{"compound": "Fe4AlSi3", "space_group": "P4/mmm, tetragonal", "method": "r2SCAN+SOC", "DOS within ~0.4 eV of EF [states/eV per atom]": 0.454}